Al on the Si site at the (114)[1-10] symmetric tilt grain boundary in C11b MoSi₂, replacing the most tightly squeezed silicon atom, one solute atom for every 0.81 nm² / r2SCAN (remark: not checked against measurements) / segregation energy from a substitutional site in bulk MoSi2 (negative if bound) 0.13 eV
Cu on Si at the coincident-site interface of tetragonal MoSi₂ (110) and bcc Ta (110), one impurity atom per 1.06 nm², near-coincidence match of 3:7 surface cells, in-plane rotation 24.7°, misfit accommodated by straining the tantalum 1.4% and -3.1% / RPBE (remark: not checked against measurements; an idealized interface, with no sites tried inside the Ta) / segregation energy from a substitutional site in bulk MoSi2 (negative if bound) (most stable site) -0.17 eV
P on the Mo site at the coincidence interface between tetragonal MoSi₂(110) and N-terminated TiN(111), A = 0.71 nm² per solute, coincidence lattice of 4:9 surface meshes, azimuthal rotation 0.1°, TiN strained by 0.9% and 0.6% / r2SCAN (remark: not checked against measurements; an idealized interface, with no sites tried inside the TiN; the solute relaxes over 1 Å off that site) / segregation energy from a substitutional site in bulk MoSi2 (negative if bound) (most stable site) -5.41 eV
Co-substituted Mo site at the tetragonal MoSi₂(110)–β-Si₃N₄(0001) coincidence-lattice interface, A = 0.53 nm² per solute, coincidence lattice of 3:1 surface meshes, azimuthal rotation 29.9°, Si₃N₄ strained by 3.1% and 2.8% / PBEsol (remark: not checked against measurements; an idealized interface, with no sites tried inside the Si3N4) / segregation energy from a substitutional site in bulk MoSi2 (negative if bound) (most stable site) -3.01 eV